Calculated properties

When an O atom (bonded to 2 In and 2 Ga; 2.81 Å from the defect) at an O vacancy (charge 0; the missing O was bonded to 3 In and 1 Ga; nearest metals In at 1.7 Å, Ga at 1.8 Å, In at 2.4 Å, In at 2.6 Å and Zn at 3.3 Å) in low-density a-InGaZnO4 (ρ = 5.53 g/cm³) is calculated with HSE06 on r2SCAN geometries (remark: such values missed their lab check; a learned potential made the glass), the C_Q(¹⁷O) is 3.29 MHz.